Computed values

| Crystal | Symmetry | System | Theory | Remark | Mean electron mass [m_e] | lab value |
|---|---|---|---|---|---|---|
| vacancy-ordered double perovskite Cs₂PtI₆ | - | - | r2SCAN | - | 0.41 | - |
| SiO₂ | No. 180 | sheared by +0.75% between the [11̄00] and [112̄0] axes | PBE+D3(BJ) | - | 0.53 | SiO2 (amorphous): electron mass 0.5 m_e (film, tunnelling effective mass, thermally grown thin oxide, Fowler-Nordheim tunnelling) |
| Hf₃ZrO₈ | No. 115 | - | LDA | - | 0.83 | - |
| Ga4B3P7 | Cm | +3% uniaxial strain along [001], other dimensions held | LDA | - | 0.32 | - |
| AlIn₃Sb₂P₂ | No. 35 | at 3 GPa | PBEsol | doubtful: the gap is so narrow that the bands may be inverted | 0.06 | - |
| Ge2SiN4 | Cc | - | optB86b-vdW | - | 0.30 | - |
| Sc3YIn2Ga3N9 | P31m | - | PBEsol | - | 0.56 | - |
| Mg₄Cl₅F₃ | No. 215 | - | r2SCAN | - | 0.38 | - |
| InAlO₃ | No. 194 | (0001) in-plane biaxial strain of -2% | PBEsol | - | 0.28 | - |
| K2AuYCl6 | Fm-3m | on the lattice of K2AuSbCl6 | PBE | doubtful | 0.41 | - |
| MgBiSbSe₄ | No. 12 | - | PBE | doubtful: the differences between the cells may be largely numerical noise or rounding | 0.28 | - |
| KSbS₂ | No. 15 | sheared by +2.25% between the [001] and [010] axes | BLYP | - | 0.50 | - |
| Y₂PbSnO₆ | No. 155 | - | PBEsol | - | 4.35 | - |
| TiHfC₂ | No. 160 | - | LDA | doubtful: the gap is so narrow that the bands may be inverted | 0.73 | - |
| W₃MoSe₈ | No. 44 | (010) in-plane biaxial strain of -1.5% | GFN1-xTB (tight binding) | doubtful | 0.59 | - |
| SiGe | No. 160 | - | PBE | - | 0.28 | - |
| SrC₂N₂Se₂ | No. 15 | with the lattice vectors of SrC₂N₂S₂ | optB88-vdW | doubtful | 1.47 | - |
| Mg₂ZrTiO₆ | No. 87 | - | PBEsol | - | 0.36 | - |
| Ba2TiZrO6 | P4/mmm | - | r2SCAN | - | 0.67 | - |
| ilmenite-type MnNiO₃ | No. 148 | uniaxial strain ∥ [11̄00]: +1.5% | r2SCAN | not the ground state; doubtful | 1.74 | - |
| lanarkite (Pb₂SO₅) | - | - | r²SCAN+rVV10 | - | 0.59 | - |
| BaTi₂O₅ | No. 5 | (100) in-plane biaxial strain of -1.2% | r2SCAN | - | 1.01 | - |
| HfSn₃S₄Se₄ | - | 2D slab | PBE | doubtful: the gap is so narrow that the bands may be inverted | 0.31 | - |
| 10H-ZnS | P63mc | -1% uniaxial strain along [11-20] | LDA | - | 0.15 | unstrained ZnS (phase not stated): electron mass 0.28 m_e (at Γ) |